DFT results

Compound	Symmetry	Case	Functional	Remark	Calculated Eg [eV]
CdPbP2	I-42d	-	DFT-LDA	-	0.00
CdHgS2	I-42d	+1.5% biaxial strain in the (100) plane, other dimensions held	r²SCAN-L	-	0.38
CdSnGe2As4	I-4	-	r2SCAN meta-GGA	-	0.00
Cs2BaH4	I4/mmm	-	HSE06 hybrid DFT	-	3.44
CsRb2K2H5	C2/m	-	DFT-LDA	-	2.04
ZrNbMoP3	R3	on the lattice of TaNbMoP3	HSE06 hybrid DFT	-	0.00
IrCu3	P-6m2	-	r2SCAN meta-GGA	-	0.00
Li2MgGeSeS3	P1	-	HSE06 hybrid DFT	-	3.81
Cd2Zn3S4Se	Imm2	-	r²SCAN+rVV10	-	1.75
In3Al4P3As4	R3m	-	HSE12s	-	1.60
Hg2SbPO4I2	Pm	-	HSE06+D3	-	2.45
ZrIrCuAl	F-43m	-	HSE12s	-	0.00
W2CrSe4Te2	P3m1	-	r²SCAN+rVV10	not the ground state; doubtful	0.73
Pr2CoCu3B4	C222	-	HSE06 hybrid DFT	-	0.00
Sc3In3GaN7	R3m	-	r²SCAN+rVV10	-	1.44
molybdenum triiodide	C2/m	-	BEEF-vdW	-	1.55
PNO	I212121	-	DFT-LDA	-	5.04
MgHg2ZnTe4	P-4m2	-	HISS+SOC	-	1.21
hexagonal zirconium monoxide	P-62m	+3.6% shear strain between [0001] and [1-100]	BEEF-vdW	-	0.00
Mg7Sn	Fm-3m	-	r²SCAN+D3(BJ)+SOC	-	0.00
NiAg3In2	P2/m	-	HSE06 hybrid DFT	-	0.00
HfMo2C3	P-3m1	-	HSE06 hybrid DFT	-	0.00
HfRuCoP2	I-4m2	-	HSE06 hybrid DFT	-	0.00
CdZnSn2As4	I-4	at 1.5 GPa	HSE06 hybrid DFT	-	0.57